According to r2SCAN+rVV10, Ba$_2$SrAg$_3$Bi$_4$ (space group P$\bar{4}$m2) has an intraband plasma frequency of 3.68 eV, a v$_F$,rms of 10.5 ×10⁵ m/s, a ρλ of 42.8 ×10⁻¹⁶ Ω m², an ω$_p$,min of 0.66 eV, an ω$_p$,max of 4.48 eV and a resistivity–mean free path product along the best axis of 29.2 ×10⁻¹⁶ Ω m². At the DFT-r2SCAN level, Pd5GeAs (space group P4/mmm) shows an intraband plasma frequency of 4.07 eV, a v$_F$,rms of 4.97 ×10⁵ m/s, a ρλ of 15.7 ×10⁻¹⁶ Ω m², an ω$_p$,min of 3.94 eV, an ω$_p$,max of 4.32 eV and a resistivity–mean free path product along the best axis of 15.6 ×10⁻¹⁶ Ω m². According to DFT-r2SCAN, Ba$_2$Sr$_6$Ir (space group Fm$\bar{3}$m) has an intraband plasma frequency of 2.13 eV, a v$_F$,rms of 3.47 ×10⁵ m/s, a ρλ of 39.7 ×10⁻¹⁶ Ω m² and a transport spin polarization P$_t$ of -17 %. At the DFT-r2SCAN level, EuPd$_2$Ge (space group Pnma) shows an intraband plasma frequency of 2.40 eV, a v$_F$,rms of 2.21 ×10⁵ m/s, a ρλ of 20.9 ×10⁻¹⁶ Ω m², an ω$_p$,min of 2.02 eV, an ω$_p$,max of 2.90 eV and a resistivity–mean free path product along the best axis of 15.2 ×10⁻¹⁶ Ω m². At the r2SCAN+rVV10 level, Ba$_2$GaBi$_4$ (space group I4/mmm) shows an intraband plasma frequency of 5.65 eV, a v$_F$,rms of 11.0 ×10⁵ m/s, a ρλ of 17.7 ×10⁻¹⁶ Ω m², an ω$_p$,min of 2.07 eV, an ω$_p$,max of 6.76 eV and a resistivity–mean free path product along the best axis of 12.7 ×10⁻¹⁶ Ω m². According to DFT-r2SCAN, Pt$_3$Sn (space group P6$_3$/mmc) has an intraband plasma frequency of 4.66 eV, a v$_F$,rms of 5.42 ×10⁵ m/s, a ρλ of 14.2 ×10⁻¹⁶ Ω m², an ω$_p$,min of 3.25 eV, an ω$_p$,max of 6.64 eV and a resistivity–mean free path product along the best axis of 7.03 ×10⁻¹⁶ Ω m². According to r2SCAN+U, Ba$_4$LuMn$_3$O$_{12}$ (space group R$\bar{3}$m) has an intraband plasma frequency of 0.72 eV, a v$_F$,rms of 0.71 ×10⁵ m/s, a ρλ of 73.8 ×10⁻¹⁶ Ω m², an ω$_p$,min of 0.40 eV, an ω$_p$,max of 0.83 eV and a resistivity–mean free path product along the best axis of 55.9 ×10⁻¹⁶ Ω m². According to DFT-r2SCAN, Pt$_3$CuSn (space group C2/c) has an intraband plasma frequency of 5.48 eV, a v$_F$,rms of 6.72 ×10⁵ m/s, a ρλ of 11.8 ×10⁻¹⁶ Ω m², an ω$_p$,min of 4.95 eV, an ω$_p$,max of 6.17 eV and a resistivity–mean free path product along the best axis of 9.86 ×10⁻¹⁶ Ω m². At the DFT-r2SCAN level, MgCo$_3$Si$_7$ (space group R$\bar{3}$c) shows an intraband plasma frequency of 2.95 eV, a v$_F$,rms of 3.97 ×10⁵ m/s, a ρλ of 23.3 ×10⁻¹⁶ Ω m², an ω$_p$,min of 2.56 eV, an ω$_p$,max of 3.12 eV and a resistivity–mean free path product along the best axis of 20.6 ×10⁻¹⁶ Ω m². At the DFT-r2SCAN level, NbVMn2 (space group Fm-3m) shows an intraband plasma frequency of 5.32 eV, a v$_F$,rms of 5.11 ×10⁵ m/s, a ρλ of 9.34 ×10⁻¹⁶ Ω m² and a transport spin polarization P$_t$ of 14 %. According to DFT-r2SCAN, Ba3Mg2PuO9 (space group P-3m1) has an intraband plasma frequency of 1.07 eV, a v$_F$,rms of 2.11 ×10⁵ m/s, a ρλ of 95.8 ×10⁻¹⁶ Ω m², an ω$_p$,min of 0.08 eV, an ω$_p$,max of 1.31 eV and a resistivity–mean free path product along the best axis of 64.0 ×10⁻¹⁶ Ω m². According to DFT-r2SCAN, CaFeAl11 (space group C2/m) has an intraband plasma frequency of 4.08 eV, a v$_F$,rms of 5.14 ×10⁵ m/s, a ρλ of 17.1 ×10⁻¹⁶ Ω m², an ω$_p$,min of 3.07 eV, an ω$_p$,max of 4.50 eV and a resistivity–mean free path product along the best axis of 14.2 ×10⁻¹⁶ Ω m². At the DFT-r2SCAN level, ScCo$_2$Sn (space group Fm$\bar{3}$m) shows an intraband plasma frequency of 3.78 eV, a v$_F$,rms of 5.66 ×10⁵ m/s and a ρλ of 20.0 ×10⁻¹⁶ Ω m². At the DFT-r2SCAN level, molybdenum mononitride (space group P6$_3$/mmc) shows an intraband plasma frequency of 6.87 eV, a v$_F$,rms of 7.29 ×10⁵ m/s, a ρλ of 7.86 ×10⁻¹⁶ Ω m², an ω$_p$,min of 3.41 eV, an ω$_p$,max of 8.06 eV and a resistivity–mean free path product along the best axis of 5.85 ×10⁻¹⁶ Ω m². According to DFT-r2SCAN, TaNbBeB (space group Amm2) has an intraband plasma frequency of 4.85 eV, a v$_F$,rms of 5.48 ×10⁵ m/s, a ρλ of 12.1 ×10⁻¹⁶ Ω m², an ω$_p$,min of 3.95 eV, an ω$_p$,max of 6.11 eV and a resistivity–mean free path product along the best axis of 7.73 ×10⁻¹⁶ Ω m². At the DFT-r2SCAN level, YAg$_3$Al (space group P2$_1$/m) shows an intraband plasma frequency of 4.01 eV, a v$_F$,rms of 5.63 ×10⁵ m/s, a ρλ of 18.3 ×10⁻¹⁶ Ω m², an ω$_p$,min of 3.05 eV, an ω$_p$,max of 4.70 eV and a resistivity–mean free path product along the best axis of 14.2 ×10⁻¹⁶ Ω m². According to DFT-r2SCAN, NdOsSi$_3$ (space group I4mm) has an intraband plasma frequency of 4.27 eV, a v$_F$,rms of 5.94 ×10⁵ m/s, a ρλ of 17.4 ×10⁻¹⁶ Ω m², an ω$_p$,min of 3.85 eV, an ω$_p$,max of 4.99 eV and a resistivity–mean free path product along the best axis of 12.4 ×10⁻¹⁶ Ω m². At the DFT-r2SCAN level, La$_2$FeN$_2$ (space group I4/mmm) shows an intraband plasma frequency of 2.95 eV, a v$_F$,rms of 5.14 ×10⁵ m/s, a ρλ of 29.4 ×10⁻¹⁶ Ω m², an ω$_p$,min of 2.63 eV, an ω$_p$,max of 3.09 eV and a resistivity–mean free path product along the best axis of 25.7 ×10⁻¹⁶ Ω m². According to DFT-r2SCAN, Ta2Au (space group I4/mmm) has an intraband plasma frequency of 6.15 eV, a v$_F$,rms of 6.94 ×10⁵ m/s, a ρλ of 9.50 ×10⁻¹⁶ Ω m², an ω$_p$,min of 5.34 eV, an ω$_p$,max of 6.51 eV and a resistivity–mean free path product along the best axis of 8.03 ×10⁻¹⁶ Ω m². At the DFT-r2SCAN level, SrLa$_3$Ru (space group Pm$\bar{3}$m) shows an intraband plasma frequency of 2.88 eV, a v$_F$,rms of 3.91 ×10⁵ m/s and a ρλ of 24.7 ×10⁻¹⁶ Ω m². At the DFT-r2SCAN level, La$_4$PtGa$_3$ (space group Pmm2) shows an intraband plasma frequency of 2.17 eV, a v$_F$,rms of 2.36 ×10⁵ m/s, a ρλ of 28.1 ×10⁻¹⁶ Ω m², an ω$_p$,min of 1.64 eV, an ω$_p$,max of 2.41 eV and a resistivity–mean free path product along the best axis of 23.8 ×10⁻¹⁶ Ω m². According to DFT-r2SCAN, Ce$_2$Tc$_2$Si$_2$C (space group C2/m) has an intraband plasma frequency of 1.82 eV, a v$_F$,rms of 1.80 ×10⁵ m/s, a ρλ of 31.9 ×10⁻¹⁶ Ω m², an ω$_p$,min of 1.08 eV, an ω$_p$,max of 2.49 eV and a resistivity–mean free path product along the best axis of 20.5 ×10⁻¹⁶ Ω m². At the DFT-r2SCAN level, Ti$_2$Ni$_4$GaAl (space group P4/mmm) shows an intraband plasma frequency of 4.08 eV, a v$_F$,rms of 3.09 ×10⁵ m/s, a ρλ of 9.66 ×10⁻¹⁶ Ω m², an ω$_p$,min of 4.06 eV, an ω$_p$,max of 4.10 eV and a resistivity–mean free path product along the best axis of 9.65 ×10⁻¹⁶ Ω m². At the DFT-r2SCAN level, Ca$_2$Cu$_3$Ga$_4$Si (space group P$\bar{4}$m2) shows an intraband plasma frequency of 5.45 eV, a v$_F$,rms of 7.58 ×10⁵ m/s, a ρλ of 13.1 ×10⁻¹⁶ Ω m², an ω$_p$,min of 4.22 eV, an ω$_p$,max of 5.97 eV and a resistivity–mean free path product along the best axis of 11.0 ×10⁻¹⁶ Ω m².